Crystal & Space group & System & Method & Remark & Result & experiment \\
\hline
C15 Co$_2$Zr & Fd-3m & - & MACE-MPA-0 (machine-learned potential) & - & G$_H$ 44.36 GPa; Young's modulus (Voigt–Reuss–Hill average) 122.2 GPa; second-order elastic constant C$_{11}$ 215.4 GPa; second-order elastic constant C$_{12}$ 142.4 GPa; second-order elastic constant C$_{44}$ 50.53 GPa; polycrystalline Poisson's ratio ν (Hill average) 0.378 & C11 = 233 GPa \\
Ba$_2$O$_6$TlV & R-3 & at the lattice parameters of Ba$_2$TlNbO$_6$ & DFT (r2SCAN) & - & G$_H$ 49.23 GPa; Young's modulus (Voigt–Reuss–Hill average) 126.8 GPa; second-order elastic constant C$_{11}$ 165.8 GPa; second-order elastic constant C$_{12}$ 67.18 GPa; second-order elastic constant C$_{13}$ 63.54 GPa & - \\
Cd$_6$S$_3$SeTe$_2$ & Cm & - & Stillinger-Weber (force field) & - & G$_H$ 29.53 GPa; Young's modulus (Voigt–Reuss–Hill average) 74.55 GPa; polycrystalline Poisson's ratio ν (Hill average) 0.262; v$_L$ (polycrystal) 4.108 km/s; polycrystalline transverse sound velocity 2.332 km/s; Debye temperature from elastic constants 253.7 K & - \\
ZrMn2Cd3 & P4/mmm & - & MACE-MPA-0 (machine-learned potential) & doubtful: it relaxed to a cell whose proportions differ from the given one's by over 8% & G$_H$ 29.69 GPa; Young's modulus (Voigt–Reuss–Hill average) 79.12 GPa; frequency of the highest optical mode at Γ in the computed cell 183.1 1/cm; polycrystalline Poisson's ratio ν (Hill average) 0.333; v$_L$ (polycrystal) 3.902 km/s; polycrystalline transverse sound velocity 1.954 km/s & - \\
Ge$_5$Mn$_{12}$ & R32 & - & PET-OMat-S (machine-learned potential) & - & G$_H$ 52.71 GPa; Young's modulus (Voigt–Reuss–Hill average) 131.9 GPa; second-order elastic constant C$_{11}$ 201.5 GPa; second-order elastic constant C$_{12}$ 84.53 GPa; second-order elastic constant C$_{13}$ 44.45 GPa; second-order elastic constant C$_{33}$ 105.3 GPa & - \\
Ni$_2$ReRh$_5$ & I4/mmm & - & PET-OMat-S (machine-learned potential) & - & G$_H$ 123.9 GPa; Young's modulus (Voigt–Reuss–Hill average) 316.9 GPa; second-order elastic constant C$_{11}$ 373.5 GPa; second-order elastic constant C$_{12}$ 176.4 GPa; second-order elastic constant C$_{13}$ 185.0 GPa; second-order elastic constant C$_{33}$ 318.4 GPa & - \\
CoCr$_3$ & Pm-3n & - & DFT (LDA) & doubtful & G$_H$ 135.6 GPa; Young's modulus (Voigt–Reuss–Hill average) 353.4 GPa; second-order elastic constant C$_{11}$ 543.4 GPa; second-order elastic constant C$_{12}$ 177.3 GPa; second-order elastic constant C$_{44}$ 110.8 GPa; polycrystalline Poisson's ratio ν (Hill average) 0.303 & - \\
CrNV$_2$Zn & P4/mmm & - & SevenNet-0 (machine-learned potential) & - & G$_H$ 57.90 GPa; Young's modulus (Voigt–Reuss–Hill average) 161.6 GPa; second-order elastic constant C$_{11}$ 419.4 GPa; second-order elastic constant C$_{12}$ 166.3 GPa; second-order elastic constant C$_{13}$ 197.9 GPa; second-order elastic constant C$_{33}$ 355.5 GPa & - \\
C24H15F6O8BiS8 & P-1 & - & rVV10 & - & G$_H$ 8.58 GPa; Young's modulus (Voigt–Reuss–Hill average) 23.12 GPa; polycrystalline Poisson's ratio ν (Hill average) 0.347 & - \\
AgBiCa$_2$Te$_4$ & P2/m & - & PET-MAD-S 1.6 (machine-learned potential) & - & G$_H$ 17.91 GPa; Young's modulus (Voigt–Reuss–Hill average) 46.99 GPa; polycrystalline Poisson's ratio ν (Hill average) 0.312; v$_L$ (polycrystal) 3.312 km/s; polycrystalline transverse sound velocity 1.731 km/s; Debye temperature from elastic constants 182.5 K & - \\
BiIn$_2$Pd$_6$Sb & P-6m2 & - & MACE-MPA-0 (machine-learned potential) & - & G$_H$ 13.88 GPa; Young's modulus (Voigt–Reuss–Hill average) 39.73 GPa; second-order elastic constant C$_{11}$ 125.2 GPa; second-order elastic constant C$_{12}$ 117.5 GPa; second-order elastic constant C$_{13}$ 54.37 GPa; second-order elastic constant C$_{33}$ 164.0 GPa & - \\
MgIn2HfN4 & P2/m & - & PET-MAD-S 1.6 (machine-learned potential) & - & G$_H$ 118.7 GPa; Young's modulus (Voigt–Reuss–Hill average) 296.7 GPa; polycrystalline Poisson's ratio ν (Hill average) 0.250; v$_L$ (polycrystal) 6.430 km/s; polycrystalline transverse sound velocity 3.712 km/s; Debye temperature from elastic constants 539.3 K & - \\